An Al$_{\mathrm{Y}}$ (q = 0) center in YRhAl$_5$ (space group #123) (56-atom cell) was studied in DFT-PBEsol, where its average DOS within approximately ±0.4 eV of the Fermi level equals 0.297 states/eV per atom.